{"compound": "TiO2(101) (P4_2/mnm)/BaPdS2(010) (Cmcm)", "method": "r2SCAN+rVV10 with HSE06 band edges", "valence-band offset (TiO2 minus BaPdS2) [eV]": -2.10, "conduction-band offset (TiO2 minus BaPdS2) [eV]": 0.08}
{"compound": "KAs(001) (P2_12_12_1) deposited on Ga2AsP(100) (P-4m2) [zincblende (110)]", "method": "r2SCAN+rVV10", "W_sep [J m-2]": 0.32, "shortest film–substrate distance [Å]": 3.16, "interface dipole [eV]": -2.11}
{"compound": "AlGa3N4(010) (Cm) [wurtzite (11-20)]/BiTaO4(010) (Pnna)", "method": "r2SCAN+rVV10 with HSE06 band edges", "valence-band offset (AlGa3N4 minus BiTaO4) [eV]": 1.48, "conduction-band offset (AlGa3N4 minus BiTaO4) [eV]": 1.00}
{"compound": "interface between Ru3Pt and a-SiO2", "method": "r2SCAN with HSE06 band edges", "remark": "a learned potential made the glass; doubtful", "p-type barrier height [eV]": 4.61}
{"compound": "PtSi on InAs(110)", "method": "r2SCAN with HSE06 band edges", "remark": "this method failed a lab check: a barrier's change between two contacts on one III–V crystal; this method failed a lab check: a barrier's change between two nitrides or other such compounds on Si or Ge", "n-type barrier height [eV]": -0.59, "p-type barrier height [eV]": 0.83}
{"compound": "ZrN(100) (Fm-3m) deposited on AlO2H(100) (Pnma)", "method": "r2SCAN+rVV10", "remark": "this method failed a lab check: work of separation", "W_sep [J m-2]": 0.63}
{"compound": "NiO(100) (Fm-3m) deposited on Ba2ZnO3(001) (C2/c)", "method": "r2SCAN+rVV10", "W_sep [J m-2]": 0.99, "shortest film–substrate distance [Å]": 2.00, "interface dipole [eV]": 1.21}
{"compound": "interface between crystalline W3TaN4 and a-Al2O3, interfacial oxygen 2 nm⁻²", "method": "r2SCAN meta-GGA", "remark": "a learned potential made the glass", "electrode work function (WF) after interface cleavage [eV]": 5.617, "work of separation W_sep without relaxation [J m-2]": 1.595}
{"compound": "InGaO3(0001) (P6_3/mmc)/Mg2SiO4(100) (Pnma)", "method": "r2SCAN+rVV10 with HSE06 band edges", "valence-band offset (InGaO3 minus Mg2SiO4) [eV]": -2.23, "conduction-band offset (InGaO3 minus Mg2SiO4) [eV]": -5.72}
{"compound": "MoRh3 on ZnO(0001)", "method": "r2SCAN meta-GGA", "energy per unit interface area [J m-2]": 1.94}
{"compound": "InSe(0001) (P6_3/mmc)/Na2PtO2(001) (Immm)", "method": "r2SCAN+rVV10 with HSE06 band edges", "valence-band offset (InSe minus Na2PtO2) [eV]": -0.74, "conduction-band offset (InSe minus Na2PtO2) [eV]": -2.81}
{"compound": "AgInTe2(001) (I-42d) deposited on MgSb2O6(100) (P4_2/mnm)", "method": "r2SCAN+rVV10", "W_sep [J m-2]": 0.82, "shortest film–substrate distance [Å]": 2.02, "interface dipole [eV]": -0.75}
{"compound": "HfRh3 on β-Ga2O3(100)", "method": "r2SCAN with HSE06 band edges", "remark": "this method failed its lab check", "n-type barrier height [eV]": 0.60, "p-type barrier height [eV]": 3.58}
{"compound": "GaTe(20-1) (C2/m) covered by Tc(0001) (P6_3/mmc)", "method": "r2SCAN+rVV10 with HSE06 band edges", "remark": "this method failed a lab check: a barrier's change between two metals on one substrate", "n-type barrier height [eV]": 0.67, "p-type barrier height [eV]": 0.98}
{"compound": "P63/mmc BN(0001) on Fm-3m Au(111)", "method": "r2SCAN+rVV10", "remark": "an idealized interface; this method failed its lab check", "inverse interfacial capacitance density in the optical limit [m²/F]": 2.4, "EOT increase with ions held fixed [Å]": 0.8}
{"compound": "interface between largely disordered Tl3Nb and a-HfO2, interfacial oxygen 2 nm⁻²", "method": "r2SCAN meta-GGA", "remark": "a learned potential made the glass; this method failed its lab check", "effective gate work function φm,eff [eV]": 4.270}
{"compound": "InxGa1−xP (x = 0.3125)–AlxGa1−xAs (x = 0.1875) heterointerface on GaAs(001)", "method": "HSE06+SOC", "conduction-band offset (Al0.1875Ga0.8125As minus In0.3125Ga0.6875P) [eV]": -0.132, "valence-band offset (In0.3125Ga0.6875P minus Al0.1875Ga0.8125As) [eV]": -0.294, "theoretical Eg(In0.3125Ga0.6875P) [eV]": 1.960, "theoretical Eg(Al0.1875Ga0.8125As) [eV]": 1.534}
{"compound": "interface between crystalline Al3Ag and a-ZrO2", "method": "r2SCAN with HSE06 band edges", "remark": "a learned potential made the glass; doubtful", "p-type barrier height [eV]": 4.253}
{"compound": "PrHg(100) (Pm-3m) deposited on YZn(110) (Pm-3m)", "method": "r2SCAN+rVV10", "W_sep [J m-2]": 2.01, "shortest film–substrate distance [Å]": 2.65, "work function difference (PrHg minus YZn) [eV]": 0.44}
{"compound": "LaZn5 on AlN(0001)", "method": "r2SCAN meta-GGA", "energy per unit interface area [J m-2]": 1.73}
{"compound": "largely disordered BeIr on amorphous Al2O3 with 7 O/nm² between them", "method": "r2SCAN with HSE06 band edges", "remark": "a learned potential made the glass; doubtful", "p-type barrier height [eV]": 3.566}
{"compound": "LaRh2 on Ga2AsP(001)", "method": "r2SCAN meta-GGA", "energy per unit interface area [J m-2]": -0.37}
{"compound": "IrP3(100) (Im-3) deposited on LaOCl(001) (P4/nmm)", "method": "r2SCAN+rVV10", "W_sep [J m-2]": 0.28, "shortest film–substrate distance [Å]": 3.20, "interface dipole [eV]": -0.20}
{"compound": "YAg on α-Ga2O3(0001)", "method": "r2SCAN with HSE06 band edges", "remark": "this method failed its lab check", "n-type barrier height [eV]": -0.20, "p-type barrier height [eV]": 4.82}